- Cl substituting for Ni at the Σ9 (221)[1-10] symmetric tilt grain boundary in CsCl-type NiAl, most stable site, one solute atom per 0.74 nm²: r2SCAN smallest Cl-Al spacing around the Cl solute 2.19 Å, smallest Cl-Ni spacing around the Cl solute 2.30 Å, V_Voronoi of the Cl solute 15.3 Å^3
- monoclinic IGZO (InGaZnO4) in P2/m, vacancy on the O sublattice complexed with N replacing O, Ga and Zn ordered in rows, charge 0, spin 1/2, on the O site with 2 Ga and 2 Zn at a mean 1.99 Å and the O site with 2 Ga and 2 Zn at a mean 2.03 Å, about C1 symmetry, nucleus: In with 6 O at 2.14 to 2.22 Å, 3.6 Å from the atom with the most spin: DD-PBE0 on HSE06 geometries (remark: this charge is never the stable one; the isotropic part lacks core polarization) isotropic hyperfine coupling constant a_iso for ¹¹⁵In 66.7 MHz, anisotropic ¹¹⁵In hyperfine interaction constant b (A∥ = a + 2b) 1.87 MHz
- amorphous In-Ga-Zn oxide (In:Ga:Zn = 1:3:6): HSE06 (remark: a learned potential made the glass) In-projected weight of the highest occupied molecular orbital (HOMO) 1 %, Ga-projected weight of the highest occupied molecular orbital (HOMO) 1 %, Zn-projected weight of the highest occupied molecular orbital (HOMO) 18 %, O-projected weight of the highest occupied molecular orbital (HOMO) 80 %
- acid dissociation [WO(C4H4O6)(OH)2(H2O)] ⇌ [WO2(C4H4O6)(OH)]⁻ + H2O + H⁺ in aqueous solution, ligand, in any protonation state: L-tartrate: PBE0-D3(BJ)/SMD//B3LYP-D4 with no outer waters and a literature proton hydration energy (remark: the same calculation in ωB97M-V/SMD missed its lab check; the method's mean absolute error on like measurements is 4.1 log units) acid dissociation constant (pKa) at 25 °C -0.5
- the gas-phase reaction MoOCl3 → MoOCl2 + Cl: a collision-limit estimate on CCSD(T)//PBE0-D3(BJ) with Lindemann falloff (remark: not checked against measurements) log10 of the upper limit to the rate constant in s⁻¹ at 300 °C in 100 Pa of N2 -12.8
- anatase-phase TiO2 doped with 3 Ti-site and 1 interstitial Sc per 16-formula-unit cell, most stable arrangement identified, P1 cell fully relaxed at 0 GPa: r2SCAN+rVV10 (remark: not checked against measurements) effective coordination number (ECoN) of Sc 5.7, maximum oxygen offset with respect to its site in the ideal structure 0.26 Å
- the Σ9 (110) twist grain boundary in bcc W: PBEsol + Landauer transport (remark: the same calculation in r2SCAN missed its lab check) specific resistance (resistance × area) 1.75 fΩ m², average electron reflection coefficient 60.8 %, ballistic Landauer conductance per unit area 0.3467 ×10¹⁵ S/m²
- Hf(NMe2)4 adsorbed on bare θ-TaN(0001), ending in Ta, coverage 1.12 per nm², reacted: split into HfC8H22N4 (on Ta) and 2 × H (on Ta), 3 C-H bonds opened and 1 Hf-H bond formed: r2SCAN+rVV10 (remark: this method missed its lab check; the surface is metastable, as it has a lower form; other products may be lower) reactive adsorption energy from the gas (negative if exothermic) -9.26 eV
- Al0.25Ga0.75N/Si3N4 heterostructure formed on the polar surfaces of Al0.25Ga0.75N, N atom (bonded to 3 Ga at 1.87 to 1.88 Å; 3.6 Å from the defect's centre; 0.8 Å into the Al0.25Ga0.75N from the interface at the N face (000-1) of Al0.25Ga0.75N) at a Si dangling bond (backed by three N) (charge 0; spin moment 1 μB; 1.0 Å into the amorphous Si3N4 from the interface at the N face (000-1) of Al0.25Ga0.75N) in a stack: r2SCAN ΔSCF on HSE06 geometries (remark: atoms' shifts narrowly missed their lab check; one small model of the interface; the mean of any spin-split line) XPS binding-energy shift of N 1s from the same atom's defect-free value 0.00 eV
- the aqueous equilibrium [Zn(H2O)6]²⁺ + C2H7NO ⇌ [Zn(C2H7NO)(H2O)4]²⁺ + 2 H2O, ligand, in any protonation state: ethanolamine: PBE0-D3(BJ)/SMD//B3LYP-D4 with 12 explicit outer waters (remark: the same calculation in ωB97M-V/SMD missed its lab check; the method's mean absolute error on like measurements is 2.2 log units) log₁₀ K_bind (25 °C) 5.5
- gas-phase dissociation ZnMe(hmds)⁺ → ZnMe + hmds⁺ (rearranged), hmds: bis(trimethylsilyl)amido: ωB97M-V//ωB97X-D3(BJ) (remark: not checked against measurements) 0 K dissociation energy 1.71 eV
- porous low-k organosilicate glass (SiCOH) with two methyl groups per three Si atoms (simulated as Si27C18O45H54), one Cl2 molecule: transition-state theory on rev-vdW-DF2 on r2SCAN+rVV10 geometries (remark: not checked against measurements; the glass is a bond-switching model; for the intact gas, which may also react with the glass; uncertain by an order of magnitude or more; a real film may be far more permeable; in some cells what the saddle joins is unconfirmed, or one of the path's saddles is unconfirmed, so the barrier may be too low, or the top is approximate, as no saddle converged, or a lower path may be missing, or the barrier is only a lower bound for its path) log10 permeability in mol/(m s Pa) at 200 °C (dilute-gas limit, median of 5 cells) -12.3, log10 permeability in mol/(m s Pa) at 400 °C (dilute-gas limit, median of 5 cells) -12.8
- free-standing (111) slab of monoclinic (P21/c) ZrO2 with 2 cation layers, H2O adsorbed on both faces, 4 per 49 Å² on each: PBEsol on r2SCAN+rVV10 geometries (remark: the same calculation in r2SCAN+rVV10 missed its lab check) surface formation energy (mean of both faces, relative to the crystal and free H2O at 0 K) -0.23 J/m², [E(slab + n H2O) − E(bare slab) − n E(H2O)]/n -1.146 eV
- reaction Ru(Me-amd)* → Ru* + Me-amd* on Ru(0001), Me-amd: N,N'-dimethylacetamidinate: RPBE//rev-vdW-DF2 forward barrier E_a,fwd, referenced to the adsorbed reactant 0.22 eV
- Si_Al substitutional defect in an Mo(110)/amorphous Al2O3/Mo(110) metal-insulator-metal stack, 3.1 angstrom from the electrode's outer atomic plane at interface no. 1, inside non-crystalline Al2O3, bonding partners 4 O, 8.9×10¹³ per square centimetre: HSE06 (remark: one site in one model; only its sign was checked against measurements) electron barrier shift (positive for an increase in effective work function) -0.33 eV
- Rh atom occupying an Ta site in amorphous Ta40W35Si25, site average: PBEsol on r2SCAN geometries (remark: not checked against measurements; a learned potential made the glass; only 2 sites gave a value) energy of substitution with Rh and Ta chemical potentials taken from the bulk elements -0.28 eV
- IM2 (aqueous Ge–Sn cleavage by HF2⁻, Ge(OH)3-SnH3 cluster model of GeSn), 3 further explicit waters, etchant at 1 mol/L, associative path; at this point: with the bond broken and a new group on the center: ωB97M-V/SMD//B3LYP-D4 partial charge on the central Ge from IAO population analysis 1.84 e, IAO charge q(Sn) of the leaving atom -0.14 e, WBI of the newly formed Ge–F bond 0.62
- aqueous cleavage of the Sn-O bond of Sn(CH3)(OH)2-OSn(OH)2CH3 (a cluster model of a tin-oxo resist) by H2PO4⁻, plus 3 explicit H2O, etchant conc. 1 M, route beginning with attachment of the incoming group to the metal: ωB97M-V/SMD//B3LYP-D4 (remark: this method missed its lab check; the vibrations don't confirm a saddle; includes the metal's uptake of water; the metal may hold too few waters; forms with a further bridge, which can be much lower, were left out) ΔG‡(TS1) vs. separated reactants (Sn–O formation, 25 °C) -4.7 kJ/mol
- diffusion of the Si self-interstitial along the Σ3 (112)[1-10] symmetric tilt grain boundary in fluorite CoSi2: RPBE (remark: not checked against measurements; the defect's lowest form includes an antisite, and might come apart) migration barrier E_m, [1-10] direction 0.48 eV, migration barrier E_m, [11-1] direction 1.45 eV, lowest-direction migration energy relative to bulk -2.14 eV, migration barrier in the easiest direction minus the bulk's, plus the segregation energy -2.39 eV
- non-polar orthorhombic (Pbcn) HfO2 with B on 6.25% of the cation sites and compensating vacancies on 1.56% of the O sites, stress-free, one quasi-random Hf30B2O63 cell: r2SCAN+rVV10 (remark: not checked against measurements) theoretical bandgap (counting any defect levels) 4.43 eV
- gas-phase reaction Sn(OMe)2 → SnH(OMe) + HCHO: PBE0-D3(BJ) (remark: not checked against measurements) reaction enthalpy ΔH_r at T = 298 K 179.7 kJ/mol, reaction entropy change at 298 K, 1 bar 146 J/(mol K)
- orthorhombic gadolinium scandate (GdScO3) in Pnma: LDA (remark: this method missed its lab check; 4f levels left out) theoretical bandgap 4.46 eV
- Pca2₁ Hf0.5Zr0.5O2 with 12.5% Y on cation sites, compensated by vacancies on 3.12% of O sites, (001) film, biaxial strain ε = -2%, one quasi-random cation arrangement in a Hf14Zr14Y4O62 cell: r2SCAN (remark: not checked against measurements) unit-cell dimension a 5.167 Å, b-axis length 4.988 Å, lattice parameter c 5.208 Å
- trimethyl(pyrrolidino)silane adsorbed on amorphous SiO2 with 4.1 OH per nm², 0.69 intact molecules per nm²: r2SCAN+rVV10 (remark: one small patch, and a learned potential made the glass; the surface is metastable, as it has a lower form; at best metastable, as a reacted form is lower in r2SCAN+rVV10) shortest hydrogen bond donated by surface O-H groups, H···N distance 1.51 Å, largest Si-N bond length change upon adsorption 0.051 Å, largest C-N bond length change upon adsorption 0.037 Å, largest adsorption-induced change in C-C bond length 0.013 Å